Crystal; Space group; System; Functional; Remark; Result
SrThBr6; -; S substituting for Br (next to 2 Th) in a sheet, 1 in 24; DFT (r2SCAN); -; "net spin moment of the cell 1 μB; largest spin moment on one atom 0.691 μB"
HfZrInAl; P4mm; Fe substituting for Al, 1 in 8; DFT (r2SCAN); doubtful; net spin moment of the cell 0.157 μB
Mg₂FeTaO₆; R3; Cl_O (site 1 of 2), 16.7% Cl; DFT-PBEsol; not the ground state; "net spin moment of the cell 4 μB; largest spin moment on one atom 3.302 μB"
SrB₂S₄; P2/m; As_S (site 1 of 2), 1 in 16; DFT-PBEsol; -; "net spin moment of the cell 1 μB; largest spin moment on one atom 0.318 μB"